First-principles data

formula	symmetry	theory	result
orthorhombic zinc germanium dinitride	Pna2_1	r2SCAN	average partial charge on zinc by Bader partitioning 1.14 e; average partial charge on germanium by Bader partitioning 2.09 e; average partial charge on nitrogen by Bader partitioning -1.61 e
Ba(SCN)Cl·H2O	Pnma	r²SCAN+rVV10	average partial charge on chlorine by Bader partitioning -0.81 e
LaTiSbO6	P-31c	r2SCAN	average partial charge on lanthanum by Bader partitioning 2.32 e; average partial charge on titanium by Bader partitioning 2.36 e; average partial charge on antimony by Bader partitioning 3.07 e; average partial charge on oxygen by Bader partitioning -1.29 e
Y2AgIn	P4/mmm	r2SCAN	average partial charge on yttrium by Bader partitioning 1.54 e; average partial charge on silver by Bader partitioning -1.58 e; average partial charge on indium by Bader partitioning -1.50 e